Simulation summary

[r2SCAN on HSE06 geometries] aluminium nitride (AlN), point defect Na_Al, charge +2, spin 1, about C3v symmetry, nucleus: Na with 4 N at 2.21 to 2.28 Å, part of the defect, 2.21 Å from the atom with the most spin (remark: the ground state is unsure; may be spin-contaminated; the isotropic part lacks core polarization): ²³Na isotropic hyperfine coupling constant = 52.4 MHz, anisotropic ²³Na hyperfine constant b (A∥ = a + 2b) = -10.4 MHz